Formula; Case; Functional; Remark; Result
hydroxylated (-111) surface of monoclinic HfO2 with 2.3 terminal and 2.3 bridging OH groups per nm²; "Cl atom (in Cl3Hf; bonded to Hf) of reacted HfCl4 (split into Cl3Hf (on Hf and O) and Cl (on Hf)), at a coverage of 0.76/nm²"; r²SCAN+rVV10; other products may be lower; "bond length Cl-Hf 2.34 Å; height above the adsorbate-free surface's top heavy atom 2.3 Å"
amorphous InGaZnO4 (cooled at 270 K/ps); "In atom (bonded to 5 O; 3.65 Å from the defect) at an O vacancy (charge 0; the missing O was bonded to 1 In, 1 Ga and 1 Zn; nearest metals Ga at 1.6 Å, In at 2.4 Å, Zn at 2.5 Å, Zn at 2.8 Å and In at 3.0 Å)"; r2SCAN meta-GGA; "not checked against measurements; a learned potential made the glass; it may ionize in a larger cell; with the core hole its sign may differ"; "initial-state In 1s binding-energy shift (relative to its element's mean in the defect-free film) 0.33 eV; initial-state In 1s binding-energy shift (relative to the same atom without the defect) 0.05 eV"